First-principles data

At the r2SCAN-D4/SMD//B3LYP-D4 with no outer waters level, the aqueous-phase association [MoO(OH)₃(H₂O)] + H₃PO₄ ⇌ [MoO(H₂PO₄)(OH)₂(H₂O)₂] (ligand, in any protonation state: phosphate) (remark: not checked against measurements, and ωB97M-V/SMD's mean absolute error on binding constants is 9.3 log units) shows a common logarithm of the reaction equilibrium constant at 25 °C of 5.1.

According to r2SCAN-D4/SMD//B3LYP-D4 with 12 explicit outer waters, the aqueous equilibrium [Pt(OH)4(H2O)2] + C2H4O2 ⇌ [Pt(C2H3O2)(OH)3(H2O)2] + H2O (ligand, in any protonation state: acetate) (remark: not checked against measurements, and ωB97M-V/SMD's mean absolute error on binding constants is 2.5 log units) has a common logarithm of the reaction equilibrium constant at 25 °C of 5.3.

At the LC-ωPBE-D3(BJ)/SMD//B3LYP-D4 with no outer waters level, ligand exchange between [Ge(C₂H₃O₂)(OH)₄]⁻ and C₂H₄O₂ yielding [Ge(C₂H₃O₂)₂(OH)₃]⁻ and H₂O in aqueous solution (ligand, in any protonation state: acetate) (remark: not checked against measurements, and ωB97M-V/SMD's mean absolute error on binding constants is 9.3 log units) shows a common logarithm of the reaction equilibrium constant at 25 °C of -0.4.

According to DLPNO-CCSD(T)/CBS//B3LYP-D4 plus ωB97M-V/SMD solvation with no outer waters, the reaction [TiO(H₂O)₅]²⁺ + C₂H₄O₃ ⇌ [Ti(C₂H₃O₃)(OH)(H₂O)₄]²⁺ + H₂O in aqueous solution (ligand, in any protonation state: glycolate) (remark: not checked against measurements, and ωB97M-V/SMD's mean absolute error on binding constants is 9.3 log units) has a common logarithm of the reaction equilibrium constant at 25 °C of -9.3.

At the ωB97M-V/SMD//B3LYP-D4 with 12 explicit outer waters level, the aqueous complexation reaction [Ge(C₆H₄O₂)(OH)₄]²⁻ + C₆H₆O₂ = [Ge(C₆H₄O₂)₂(OH)₂]²⁻ + 2 H₂O (ligand, in any protonation state: catecholate) (remark: not checked against measurements, and ωB97M-V/SMD's mean absolute error on binding constants is 2.5 log units) shows a common logarithm of the reaction equilibrium constant at 25 °C of 6.9 and a standard-state reaction Gibbs free energy (25 °C) of -39.4 kJ mol⁻¹.

At the ωB97M-V/SMD//B3LYP-D4 with 12 explicit outer waters level, the reaction [Sn(C₆H₄O₂)(OH)₂(H₂O)₂] + C₆H₆O₂ ⇌ [Sn(C₆H₄O₂)₂(H₂O)₂] + 2 H₂O in aqueous solution (ligand, in any protonation state: catecholate) (remark: not checked against measurements, and ωB97M-V/SMD's mean absolute error on binding constants is 2.5 log units) shows a common logarithm of the reaction equilibrium constant at 25 °C of 1.6 and a standard-state reaction Gibbs free energy (25 °C) of -9.4 kJ mol⁻¹.

According to PBE0-D3(BJ)/SMD//B3LYP-D4 with no outer waters, ligand exchange between [WO₂(C₂O₄)(OH)(H₂O)]⁻ and C₂H₂O₄ yielding [WO₂(C₂HO₄)(C₂O₄)(H₂O)]⁻ and H₂O in aqueous solution (ligand, in any protonation state: oxalate) (remark: not checked against measurements, and ωB97M-V/SMD's mean absolute error on binding constants is 9.3 log units) has a common logarithm of the reaction equilibrium constant at 25 °C of -2.3.

At the ωB97M-V/SMD//B3LYP-D4 with no outer waters level, [VO(C₆H₅O₂)(OH)(H₂O)₂]⁺(aq) + C₆H₆O₂(aq) ⇌ [VO(C₆H₅O₂)₂(H₂O)₂]⁺(aq) + H₂O (ligand, in any protonation state: catecholate) (remark: not checked against measurements, and ωB97M-V/SMD's mean absolute error on binding constants is 9.3 log units) shows a common logarithm of the reaction equilibrium constant at 25 °C of 0.2 and a standard-state reaction Gibbs free energy (25 °C) of -1.1 kJ mol⁻¹.

According to LC-ωPBE-D3(BJ)/SMD//B3LYP-D4 with no outer waters, the aqueous equilibrium [As(C3H2O4)(OH)4]⁻ + C3H4O4 ⇌ [As(C3H3O4)2(OH)4]⁻ (ligand, in any protonation state: malonate) (remark: not checked against measurements, and ωB97M-V/SMD's mean absolute error on binding constants is 9.3 log units) has a common logarithm of the reaction equilibrium constant at 25 °C of -4.2.

At the PBE0-D3(BJ)/SMD//B3LYP-D4 with no outer waters level, the ligand-exchange equilibrium [Zr(OH)₂(H₂O)₆]²⁺ + C₂H₆O₂ ⇌ [Zr(C₂H₅O₂)(OH)(H₂O)₅]²⁺ + 2 H₂O in water (ligand, in any protonation state: ethylene glycol) (remark: not checked against measurements, and ωB97M-V/SMD's mean absolute error on binding constants is 9.3 log units) shows a common logarithm of the reaction equilibrium constant at 25 °C of 3.0.

At the r2SCAN-D4/SMD//B3LYP-D4 with 12 explicit outer waters level, the reaction [TaO(OH)₃(H₂O)₂] + C₉H₇NO ⇌ [Ta(C₉H₆NO)(OH)₄] + 2 H₂O in aqueous solution (ligand, in any protonation state: 8-hydroxyquinolinate) (remark: not checked against measurements, and ωB97M-V/SMD's mean absolute error on binding constants is 2.5 log units) shows a common logarithm of the reaction equilibrium constant at 25 °C of 8.9.

According to LC-ωPBE-D3(BJ)/SMD//B3LYP-D4 with no outer waters, ligand exchange between [WO₂(C₂HO₄)(C₂O₄)(H₂O)]⁻ and C₂H₂O₄ yielding [WO(C₂HO₄)(C₂O₄)₂(H₂O)]⁻ and H₂O in aqueous solution (ligand, in any protonation state: oxalate) (remark: not checked against measurements, and ωB97M-V/SMD's mean absolute error on binding constants is 9.3 log units) has a common logarithm of the reaction equilibrium constant at 25 °C of -3.7.

At the ωB97M-V/C-PCM//B3LYP-D4 with no outer waters level, the ligand-exchange equilibrium [Zr(OH)₂(H₂O)₆]²⁺ + C₂H₄O₂ ⇌ [Zr(C₂H₃O₂)(OH)(H₂O)₅]²⁺ + 2 H₂O in water (ligand, in any protonation state: acetate) (remark: not checked against measurements, and ωB97M-V/SMD's mean absolute error on binding constants is 9.3 log units) shows a common logarithm of the reaction equilibrium constant at 25 °C of 4.7.

According to ωB97M-V/C-PCM//B3LYP-D4 with no outer waters, the aqueous complexation reaction [Hf(C₆H₄O₂)(OH)₄]²⁻ + C₆H₆O₂ = [Hf(C₆H₄O₂)₂(OH)₂]²⁻ + 2 H₂O (ligand, in any protonation state: catecholate) (remark: not checked against measurements, and ωB97M-V/SMD's mean absolute error on binding constants is 9.3 log units) has a common logarithm of the reaction equilibrium constant at 25 °C of 10.5.

At the LC-ωPBE-D3(BJ)/SMD//B3LYP-D4 with no outer waters level, ligand exchange between [WO₂(HPO₄)(OH)(H₂O)₂]⁻ and H₃PO₄ yielding [WO₂(H₂PO₄)₂(OH)(H₂O)]⁻ and H₂O in aqueous solution (ligand, in any protonation state: phosphate) (remark: not checked against measurements, and ωB97M-V/SMD's mean absolute error on binding constants is 9.3 log units) shows a common logarithm of the reaction equilibrium constant at 25 °C of 7.8.

At the ωB97M-V/SMD//B3LYP-D4 with no outer waters level, the aqueous-phase association [Te(HO₂)(OH)₃] + H₂O₂ ⇌ [Te(HO₂)₂(OH)₂(H₂O)] (ligand, in any protonation state: peroxide) (remark: not checked against measurements, and ωB97M-V/SMD's mean absolute error on binding constants is 9.3 log units) shows a common logarithm of the reaction equilibrium constant at 25 °C of -2.1 and a standard-state reaction Gibbs free energy (25 °C) of 12.2 kJ mol⁻¹.

According to r2SCAN-D4/SMD//B3LYP-D4 with no outer waters, the ligand-exchange equilibrium [Ti(OH)₄(H₂O)₂] + NH₃ ⇌ [Ti(NH₃)(OH)₄(H₂O)] + H₂O in water (remark: not checked against measurements, and ωB97M-V/SMD's mean absolute error on binding constants is 9.3 log units) has a common logarithm of the reaction equilibrium constant at 25 °C of 3.1.

According to ωB97M-V/SMD//B3LYP-D4 with no outer waters, the ligand-exchange equilibrium [Sb(C₂H₃O₂)(OH)₂(H₂O)] + C₂H₄O₂ ⇌ [Sb(C₂H₃O₂)₂(OH)(H₂O)] + H₂O in water (ligand, in any protonation state: acetate) (remark: not checked against measurements, and ωB97M-V/SMD's mean absolute error on binding constants is 9.3 log units) has a common logarithm of the reaction equilibrium constant at 25 °C of -2.0 and a standard-state reaction Gibbs free energy (25 °C) of 11.1 kJ mol⁻¹.

According to LC-ωPBE-D3(BJ)/SMD//B3LYP-D4 with no outer waters, the reaction [TiO(C₃H₂O₄)(OH)₂]²⁻ + C₃H₄O₄ ⇌ [Ti(C₃H₂O₄)₂(OH)₂]²⁻ + H₂O in aqueous solution (ligand, in any protonation state: malonate) (remark: not checked against measurements, and ωB97M-V/SMD's mean absolute error on binding constants is 9.3 log units) has a common logarithm of the reaction equilibrium constant at 25 °C of 12.8.

According to r2SCAN-D4/SMD//B3LYP-D4 with 12 explicit outer waters, the aqueous equilibrium [Zr(OH)2(H2O)6]²⁺ + C6H5NO2 ⇌ [Zr(C6H4NO2)(OH)(H2O)5]²⁺ + 2 H2O (ligand, in any protonation state: picolinate) (remark: not checked against measurements, and ωB97M-V/SMD's mean absolute error on binding constants is 2.5 log units) has a common logarithm of the reaction equilibrium constant at 25 °C of 3.7.

According to r2SCAN-D4/SMD//B3LYP-D4 with 12 explicit outer waters, the aqueous complexation reaction [Ge(OH)₆]²⁻ + C₂H₄O₃ = [Ge(C₂H₂O₃)(OH)₄]²⁻ + 2 H₂O (ligand, in any protonation state: glycolate) (remark: not checked against measurements, and ωB97M-V/SMD's mean absolute error on binding constants is 2.5 log units) has a common logarithm of the reaction equilibrium constant at 25 °C of 9.9.

At the ωB97M-V/SMD//B3LYP-D4 with 12 explicit outer waters level, the aqueous equilibrium [Ti(C2O4)(OH)2(H2O)2] + C2H2O4 ⇌ [Ti(C2O4)2(H2O)3] + H2O (ligand, in any protonation state: oxalate) (remark: not checked against measurements, and ωB97M-V/SMD's mean absolute error on binding constants is 2.5 log units) shows a common logarithm of the reaction equilibrium constant at 25 °C of 1.8 and a standard-state reaction Gibbs free energy (25 °C) of -10.5 kJ mol⁻¹.

At the PBE0-D3(BJ)/SMD//B3LYP-D4 with no outer waters level, the reaction between neutral C₂H₅NO₂ and the [VO(C₂H₅NO₂)(OH)₂(H₂O)₂]⁺ cation in water that yields [VO₂(C₂H₅NO₂)₂(H₂O)]⁺ and releases 2 H₂O (ligand, in any protonation state: glycinate) (remark: not checked against measurements, and ωB97M-V/SMD's mean absolute error on binding constants is 9.3 log units) shows a common logarithm of the reaction equilibrium constant at 25 °C of 6.0.

According to ωB97M-V/SMD//B3LYP-D4 with 12 explicit outer waters, the aqueous equilibrium [Ta(HPO4)(OH)4(H2O)]⁻ + H3PO4 ⇌ [Ta(HPO4)(H2PO4)(OH)3]⁻ + 2 H2O (ligand, in any protonation state: phosphate) (remark: not checked against measurements, and ωB97M-V/SMD's mean absolute error on binding constants is 2.5 log units) has a common logarithm of the reaction equilibrium constant at 25 °C of 4.7 and a standard-state reaction Gibbs free energy (25 °C) of -26.9 kJ mol⁻¹.

According to LC-ωPBE-D3(BJ)/SMD//B3LYP-D4 with no outer waters, the equilibrium [TaO(OH)₄(H₂O)]⁻ + C₂H₆O₂ ⇌ [Ta(C₂H₄O₂)(OH)₄]⁻ + 2 H₂O in aqueous solution (ligand, in any protonation state: ethylene glycol) (remark: not checked against measurements, and ωB97M-V/SMD's mean absolute error on binding constants is 9.3 log units) has a common logarithm of the reaction equilibrium constant at 25 °C of 5.2.

According to ωB97M-V/C-PCM//B3LYP-D4 with no outer waters, the aqueous-phase association [ReO₃(OH)(H₂O)] + C₂H₂O₄ ⇌ [ReO₃(C₂HO₄)(H₂O)₂] (ligand, in any protonation state: oxalate) (remark: not checked against measurements, and ωB97M-V/SMD's mean absolute error on binding constants is 9.3 log units) has a common logarithm of the reaction equilibrium constant at 25 °C of -3.3.

According to PBE0-D3(BJ)/SMD//B3LYP-D4 with no outer waters, the reaction [Hf(OH)₆]²⁻ + C₆H₅NO₂ ⇌ [Hf(C₆H₄NO₂)(OH)₅]²⁻ + H₂O in aqueous solution (ligand, in any protonation state: picolinate) (remark: not checked against measurements, and ωB97M-V/SMD's mean absolute error on binding constants is 9.3 log units) has a common logarithm of the reaction equilibrium constant at 25 °C of 5.6.

At the PBE0-D3(BJ)/SMD//B3LYP-D4 with 12 explicit outer waters level, the reaction [WO₄]²⁻ + C₂H₄O₃ ⇌ [WO₂(C₂H₂O₃)(OH)₂]²⁻ in aqueous solution (ligand, in any protonation state: glycolate) (remark: not checked against measurements, and ωB97M-V/SMD's mean absolute error on binding constants is 2.5 log units) shows a common logarithm of the reaction equilibrium constant at 25 °C of 2.3.

According to r2SCAN-D4/SMD//B3LYP-D4 with 12 explicit outer waters, the aqueous complexation reaction [Hf(OH)₆]²⁻ + C₄H₆O₅ = [Hf(C₄H₃O₅)(OH)₃]²⁻ + 3 H₂O (ligand, in any protonation state: L-malate) (remark: not checked against measurements, and ωB97M-V/SMD's mean absolute error on binding constants is 2.5 log units; a structure keeps a stray imaginary mode) has a common logarithm of the reaction equilibrium constant at 25 °C of 12.2.

At the r2SCAN-D4/SMD//B3LYP-D4 with no outer waters level, the ligand-exchange equilibrium [NbO(C₆H₅O₂)(OH)₂(H₂O)] + C₆H₆O₂ ⇌ [Nb(C₆H₄O₂)(C₆H₅O₂)(OH)₂(H₂O)] + H₂O in water (ligand, in any protonation state: catecholate) (remark: not checked against measurements, and ωB97M-V/SMD's mean absolute error on binding constants is 9.3 log units) shows a common logarithm of the reaction equilibrium constant at 25 °C of 3.6.

At the PBE0-D3(BJ)/SMD//B3LYP-D4 with no outer waters level, the aqueous equilibrium [Zr(OH)4(H2O)2] + C8H6O4 ⇌ [Zr(C8H4O4)(OH)2(H2O)3] + H2O (ligand, in any protonation state: phthalate) (remark: not checked against measurements, and ωB97M-V/SMD's mean absolute error on binding constants is 9.3 log units) shows a common logarithm of the reaction equilibrium constant at 25 °C of 7.5.

According to PBE0-D3(BJ)/SMD//B3LYP-D4 with no outer waters, the aqueous equilibrium [TeO(C2O4)(OH)3]⁻ + C2H2O4 ⇌ [TeO(C2HO4)2(OH)3]⁻ (ligand, in any protonation state: oxalate) (remark: not checked against measurements, and ωB97M-V/SMD's mean absolute error on binding constants is 9.3 log units) has a common logarithm of the reaction equilibrium constant at 25 °C of -7.8.